Compound & Symmetry & System & Theory & Result \\
\hline
Ba3SrO3 & P-1 & - & r²SCAN & magnetization M 0.00 μ_B/atom \\
FeMnF5 & C2/c & transition: Curie & HSE06 fit to orders & paramagnetic Curie temperature θp by energy-mapping analysis with HSE06 -380 K \\
Al3IrMo & Pm-3m & - & r²SCAN & magnetization M 0.32 μ_B/atom \\
AlHfO5B & P-1 & - & r²SCAN & density 6.35 g/cm3; decomposition energy ΔEd (compound minus competing phases) 65 meV/atom; crystal binding energy relative to isolated atoms 7.00 eV per atom \\
Pt6CrTi & P6_3/mmc & - & r²SCAN & density 17.62 g/cm3; decomposition energy ΔEd (compound minus competing phases) 27 meV/atom; crystal binding energy relative to isolated atoms 5.90 eV per atom; DOS at EF 1.00 per eV per atom \\
AlGaTh & P-6m2 & - & r²SCAN & magnetization M 0.00 μ_B/atom \\
Fe2CoSn & Cmcm & - & r²SCAN & density 8.52 g/cm3; decomposition energy ΔEd (compound minus competing phases) 187 meV/atom; crystal binding energy relative to isolated atoms 4.27 eV per atom; DOS at EF 0.44 per eV per atom \\
In2Te3 & P6122 & - & r2SCANh & magnetization M 0.00 μ_B/atom \\
Pa2ScYO8 & P-42m & - & r²SCAN & computed lowest direct bandgap 3.31 eV \\
Re4Al6La6Sr9O35 & Immm & - & r²SCAN & highest magnetic moment on any atom 1.09 μ_B; saturation magnetic polarisation Js 0.00 T; energy of the lowest non-ferromagnetic order relative to the ferromagnetic state -386 meV per magnetic atom \\
Ag4Se & P-1 & - & r2SCAN+rVV10 & formation enthalpy 0.01 eV per atom \\
Co2SbTe & P-6m2 & - & the RPA on a reaction (on r2SCAN's orbitals) & energy released on reaction with solid S (RPA) 1.64 eV per S atom \\
ScMgNi5 & R3 & - & r²SCAN & density 6.73 g/cm3; decomposition energy ΔEd (compound minus competing phases) 29 meV/atom; crystal binding energy relative to isolated atoms 4.44 eV per atom; DOS at EF 0.75 per eV per atom \\
V8Si3O16 & P-4m2 & - & r2SCAN+U & formation enthalpy -2.56 eV per atom \\
Ru4Mn5Nb & Cmmm & - & r²SCAN & incompressibility 170 GPa \\
Ba3FeTiN4 & C2/c & - & r²SCAN & formation enthalpy -1.08 eV per atom \\